Calculations on Cl at an interstitial site in Ge33.33O66.67 glass (arithmetic mean over sites, Fermi level at E_V, with respect to molecular Cl2) with HSE06 (remark: this method failed its lab check; a learned potential made the glass) yield an E_form for charge state +1 of -1.00 eV, an E_form for charge state 0 of 1.08 eV and an E_form for charge state -1 of 3.33 eV.
With r²SCAN+rVV10, we obtain for 60Al2O3·16HfO2·16ZrO2·8SiO2 glass (remark: a learned potential made the glass; this method failed its lab check; its conductivities tend to be low) a thermal conductivity (Allen-Feldman, 300 K) of 1.14 W/(m·K) and a thermal diffusivity D at T = 300 K of 0.470 mm²/s.
Calculations on 35.6ZrO2·32.2TiO2·14.9Al2O3·17.2HfO2 glass with r²SCAN+rVV10 (remark: a learned potential made the glass) yield a mass per unit volume of 5.20 g cm⁻³.
With r²SCAN+rVV10, we obtain for amorphous Sb52Se21Te14S13 (remark: a learned potential made the glass) a mass per unit volume of 5.39 g cm⁻³.
With HSE06, we obtain for W replacing Zr in Zr33.33O66.67 glass (averaged over sites) (remark: this method missed its lab check; a learned potential made the glass; only 2 of 6 sites gave a value) an E_t − E_V, vertical transition 0 → -1 of 5.12 eV and a vertical charge transition level below the CBM, charge 0 to -1 of 0.19 eV.
With r²SCAN+rVV10, we obtain for 68.4SiO2·19.1B2O3·12.5P2O5 glass (remark: a learned potential made the glass) an average Z*(B) of 2.32 e, an average Z*(O) of -1.57 e, an average Z*(P) of 3.43 e and an average Z*(Si) of 3.27 e.
Calculations on Yb replacing Sc in Sc40O60 glass (averaged over sites) with HSE06 (remark: this method missed its lab check; a learned potential made the glass; often inside a band) yield an E_t − E_V, vertical transition 0 → -1 of 5.54 eV and a vertical charge transition level below the CBM, charge 0 to -1 of -0.06 eV.
Calculations on Co59Ta11B30 glass with r2SCAN (remark: a learned potential made the glass) yield a mass per unit volume of 9.80 g cm⁻³.